First-principles data

- GeTe in R3m, polar rhombohedral structure, in compression along [0001], other stresses relaxed: DFT-r2SCAN σ$_{true}$ (compression positive) at compressive strain ε = 0.8% 0.19 GPa, σ$_{true}$ (compression positive) at compressive strain ε = 2% 0.57 GPa, σ$_{true}$ (compression positive) at compressive strain ε = 4% 1.27 GPa, σ$_{true}$ (compression positive) at compressive strain ε = 6% 2.11 GPa